{"formula": "InGaZnO₄ in a low-density amorphous state at 5.24 g/cm³", "case": "Ga atom (bonded to 4 O; 3.67 Å from the defect) at an O vacancy (charge +2; the missing O was bonded to 2 In, 1 Ga and 1 Zn; nearest metals Zn at 1.9 Å, Ga at 2.0 Å, In at 2.3 Å, In at 3.1 Å and In at 3.6 Å)", "xc": "r2SCAN meta-GGA", "remark": "such values missed their lab check; a learned potential made the glass; includes a lasting rearrangement of the glass", "C_Q(⁷¹Ga) [MHz]": 18.9, "EFG asymmetry parameter η": 0.38}